{"formula": "tetragonal MnPt6In", "sg": "No. 123", "case": "+3.6% [110]/[001] shear strain", "xc": "WC", "magnetic moment per atom [μB/atom]": 0.5}
{"formula": "monoclinic Ni2AgCu5", "sg": "No. 12", "case": "(010)-plane biaxial strain: -2%", "xc": "PET-OMat-S (machine-learned potential)", "energy relative to the unstrained structure [meV atom⁻¹]": 7.568, "average of the two in-plane principal stresses (tension taken as positive) [GPa]": -4.946}
{"formula": "trigonal Zr6N", "sg": "No. 162", "case": "+0.5% [11-20] uniaxial strain", "xc": "DFT (r2SCAN)", "cell length a [Å]": 5.685, "c [Å]": 5.175, "crystallographic density D_x [g/cm³]": 6.414, "average nearest-neighbour interatomic distance [Å]": 2.258, "shortest Zr–X distance (X in the first shell) [Å]": 2.256, "longest Zr–neighbour distance in the first coordination sphere [Å]": 2.263}
{"formula": "tetragonal IrMn2Al3", "sg": "No. 123", "xc": "SevenNet-0 (machine-learned potential)", "volume [Å^3/atom]": 13}